First-principles data

Q: What does LDA give for K$_{3}$RbTa$_{4}$O$_{12}$ [C2, No. 5] (remark: doubtful: it includes the strain energy of another functional's geometry)?
A: The energy of mixing ΔE$_{mix}$ (reference states: RbTaO$_{3}$ and KTaO$_{3}$, both in space group C2/m) is -0.211 meV per atom.